DFT results

one carbon atom incorporated on the niobium sublattice of NbSi₂ at 3.3 Å below the silicon-terminated (10-12) face, C displaced from the lattice site after relaxation
functional: BEEF-vdW on rescaled rev-vdW-DF2 geometries
remark: the same calculation in rev-vdW-DF2 missed its lab check on pure metals; a host atom moved far off its site
formation energy of substitutional C at the Nb site with respect to CH₄(g) − 2 H₂(g) and Nb(s): 5.75 eV
segregation energy E_seg with respect to the same type of site at a depth of 4.1 Å (negative if this site is favoured): -1.35 eV